Simulation summary

When GeSiO4 (space group No. 1) (25% unlike-species pairs, C2 ordering) is calculated with PBE, the ΔE relative to the P21 configuration is -22.56 meV/atom. We ran PBEsol on Cd3ZnSe4 (space group No. 6) and found that its ΔE relative to the P21 configuration is 6.173 meV/atom.